HSE06 gives CrTi2Te4 in C2/m a calculated band gap Eg of 0.00 eV.
HSE06 gives In2AlSb3 in I-4m2 a calculated band gap Eg of 0.94 eV.
HSE06 predicts that AgBS2 in R3c has a calculated band gap Eg of 3.03 eV.
HSE06 predicts that CaI2·6H2O in P321 has a calculated band gap Eg of 4.34 eV.